Calculated properties

* InFeBi2O6 (Pc, No. 7): r²SCAN+U, an upper bound barrier to reversing the polarisation 68.8 meV per atom